DFT results

Calculations on Y2C (Fd-3m) with DFT-PBEsol yield a calculated band gap of 0.0 eV. As measured, Y2C (R-3m) has a band gap of 0 eV (metallic, no gap).